With DFT-PBEsol, we obtain for a (001) film of Cu (about 7 Å thick, with Al for the outermost Cu) a workfunction of 4.5 eV.

With DFT (r2SCAN), we obtain for a (100)-oriented ordered Zr0.5Ti0.5GeSi surface in C2 (8.7 Å thick layer) a workfunction of 4.0 eV.

Calculations on a (001)-oriented surface of palladium diarsenide (PdAs2) in C2/c (10.6 Å thick layer) with hybrid DFT (HSE06) yield a workfunction of 4.9 eV.

With DFT-PBE, we obtain for a 2D sheet of HfZr2Sn3Se12 a workfunction of 5.9 eV.